{"formula": "amorphous oxide of In and Zn in the atomic ratio 2:1", "case": "O vacancy holding two H (charge +1; as two H on metals; the missing O was bonded to 2 In and 2 Zn; nearest metals Zn at 2.1 Å, In at 2.3 Å, In at 2.5 Å, In at 3.0 Å and Zn at 3.3 Å)", "xc": "r²SCAN", "remark": "not checked against measurements; a learned potential made the glass; the structure isn't a minimum in HSE06; this form is never the stable one in HSE06", "participation ratio of the spin (as a share of a cell of about 170 atoms)": 0.165}